Calculated properties

Compound	Space group	System	Theory	Remark	Surface energy [J/m2]
orthorhombic Pb$_2$SnSe$_2$Te	No. 44	(100) surface, film 8.7 angstroms in thickness	vdW-DF-cx	doubtful: it includes the strain energy of another functional's geometry	0.42
monoclinic KO$_3$Cl	-	(010) surface, film 8.4 angstroms in thickness	r2SCAN meta-GGA	-	0.24
rock salt LiCl	No. 225	(001) surface, film 15.4 angstroms in thickness	PET-OMat-S (machine-learned potential)	-	0.12
trigonal AuCuSnBi	No. 156	(11$\bar{2}$0) surface, film 4.4 angstroms in thickness	PET-OMat-S (machine-learned potential)	-	0.47
tetragonal Ta$_2$Nb$_3$CN$_4$	No. 139	(110) surface, film 8.8 angstroms in thickness	DFT (PBE)	doubtful: it includes the strain energy of another functional's geometry	1.12
trigonal V$_2$N$_3$	No. 164	(10$\bar{1}$0) surface, film 4.8 angstroms in thickness	PET-OMAD-S (machine-learned potential)	-	2.26
rhombohedral Cd$_2$SSe	No. 166	(11$\bar{2}$0) surface, film 5.9 angstroms in thickness	PET-OMAD-S (machine-learned potential)	-	0.73
tetragonal Ca$_2$Au$_2$Pb	No. 127	(100) surface, film 7.9 angstroms in thickness	WC	doubtful: it includes the strain energy of another functional's geometry	0.89